First-principles data

* zircon-type ZrSiO<sub>4</sub>(310) surface: r2SCAN surface formation energy 1.3 J/m²
* orthorhombic SnTe (Pnma, orthorhombic): rev-vdW-DF2 volumetric mass density 6.37 g cm⁻³, decomposition energy (negative if stable) 28 meV/atom [lab value: SnTe (NaCl structure, Fm-3m): density 6.51 g/cm³]
* monoclinic ZrW<sub>4</sub>O<sub>12</sub> (P2<sub>1</sub>/c, monoclinic): r²SCAN+rVV10 V/N 12 Å³/atom
* tetragonal NiSi<sub>3</sub>P<sub>4</sub> (I-42m, tetragonal): r2SCAN elastic shear modulus 70 GPa, Young modulus 176 GPa